Computed values

alpha-quartz SiO₂ (space group No. 154), fluorine dopant on an oxygen site next to the hydrogen interstitial, charge 0
functional: r²SCAN
net atomic charge from Bader analysis for one Si atom 3.4 Å from the center of the defect: 3.24 e
net atomic charge from Bader analysis for one O atom 3.4 Å from the center of the defect: -1.62 e
net atomic charge from Bader analysis for one O atom 3.5 Å from the center of the defect: -1.61 e
avg. Bader charge (2 O sites, 3.7 Å from defect center): -1.62 e
net atomic charge from Bader analysis for one O atom 4.0 Å from the center of the defect: -1.62 e
net atomic charge from Bader analysis for one Si atom 4.3 Å from the center of the defect: 3.23 e

Si(100)-(2×1):H,NH₂ with one of each on every dimer and all NH₂ along the same edge of the row, surface Si atom (bonded to N and 2 Si, and to O of the adsorbate; 1.5 Å below the adsorbate-free surface's top heavy atom) beside reacted acetylacetone (enol) (inserted into a surface Si-Si bond), coverage 0.85 per nm²
functional: r2SCAN on r2SCAN+rVV10 geometries
remark: other products may be lower
ground-state q_Bader(Si): 1.58 e
Bader charge on Si in the core-hole state, including the charge of the hole: 0.81 e